DFT results

a free-standing (110) film of 8 cation layers cut from polar orthorhombic (Pca21) HfO2, polar axis c, with 5 H2O taken up on each face per 36 Å² cell
functional: r2SCAN+rVV10
remark: not checked against measurements; some molecules are loosely bound and turn easily; sensitive to the arrangement of H
mean bond length in cation layer 1 (counted from the face with the higher vacuum level): 2.126 Å
mean bond length in cation layer 2 (counted from the face with the higher vacuum level): 2.121 Å
mean bond length in cation layer 3 (counted from the face with the higher vacuum level): 2.130 Å
mean bond length in cation layer 4 (counted from the face with the higher vacuum level): 2.129 Å
mean bond length in cation layer 5 (counted from the face with the higher vacuum level): 2.128 Å
mean bond length in cation layer 6 (counted from the face with the higher vacuum level): 2.129 Å

TiSi2 (Fddd), Si vacancy, with a the shortest axis and c the longest
functional: RPBE + transition-state theory with r2SCAN vibrations
remark: the same calculation in r2SCAN missed its lab check on diffusion in compounds
log10 of the defect's own diffusion coefficient in cm²/s at 300 °C (along a): -6.1

hcp Ti(0001) / L12 Al3Sc(111) junction, listed from the bottom up, matched at 4:1 surface cells, strained by up to 0.8%, close-packed rows parallel
functional: r²SCAN
remark: this method missed its lab check; an idealized interface
work of adhesion (between the lower Ti and the upper Al3Sc): 3.33 J/m²

coincidence interface of Rh(111) with TiN(001), matched at 16:11 surface cells, rotated by 4.3°, TiN strained by 2.4% and -0.8%
functional: GGA-PBEsol
remark: not checked against measurements; an idealized interface
work of cleaving inside the Rh, leaving its interfacial layer attached: 4.31 J/m²

Sm-doped tetragonal (P42/nmc) Hf0.5Zr0.5O2 with Sm on 6.25% of cation sites and compensating vacancies on 1.56% of O sites, stress-free, one quasi-random Hf15Zr15Sm2O63 cell
functional: r2SCAN+rVV10
remark: the tetragonal cell is distorted, and is tetragonal only on average
mean Born effective charge of Sm: 4.08 e
mean Born effective charge of Hf: 5.24 e
mean Born effective charge of Zr: 5.38 e
mean Born effective charge of O: -2.66 e

bare (0001) face of ruthenium, reaction [C8H10N]* + Hf(NMe2)4 → NMe2* + [C8H10N]Hf(NMe2)3* (Hf(NMe2)4 = tetrakis(dimethylamido)hafnium) at a full inhibitor layer of N,N-dimethylaniline (bound by PhNMe2 → C8H10N* + ½ H2; 1.9 per nm²), 1.57 nm² cell, gas at 10 Pa
functional: transition-state theory on r2SCAN+rVV10
remark: not checked against measurements; a structure isn't fully relaxed; from a constrained structure, not a true saddle; the final products' energy is unknown; with estimated vibrations
log10 of the net rate per site in s⁻¹, ignoring competing reactions (150 °C): -42.0
log10 of the net rate per site in s⁻¹, ignoring competing reactions (250 °C): -35.3
log10 of the net rate per site in s⁻¹, ignoring competing reactions (350 °C): -30.7

C (Fd-3m, cubic), iron at an interstitial site (Fe_{i}), charge -1, 1 unpaired electron, no free-carrier scattering, 1e20 defects/cm³, 300 K, relaxation-time approximation
functional: PBEsol (partly with r2SCAN force constants) + T-matrix and Boltzmann transport
remark: the same calculation in r2SCAN missed its lab check on dopants that give free carriers; leaves out scattering by the defect's spin or reorientation; rough, as its spin state depends on the k-points; sensitive to a small gap between the defect's levels
phonon frequency (below which 50% of the heat is carried): 6.0 THz
phonon mean free path (below which 50% of the heat is carried): 150 nm

alpha-Al2O3 (R-3c, rhombohedral), aluminum-site vanadium, charge -1, 3 unpaired electrons, no free-carrier scattering, 1e20 defects/cm³, averaged over directions
functional: PBEsol (partly with r2SCAN force constants) + T-matrix and Boltzmann transport
remark: the same calculation in r2SCAN missed its lab check on dopants that give free carriers; the defect's scattering is probably a little low; leaves out scattering by the defect's spin or reorientation
lattice thermal conductivity at 300 K (with only the defect's force-constant change): 33.6 W/(m K)